1. MoFe4 [I4/m], (101) surface, 7.9 Å film: MACE-MPA-0 (machine-learned potential) γ_surf 2.9 J/m^2
2. Zr2WTi2C5 [R-3m], B substitutional on C (next to 6 Ti), 1-in-20 replacement: r2SCAN+SOC (remark: doubtful: it includes the strain energy of another functional's geometry) substitution energy 1.1 eV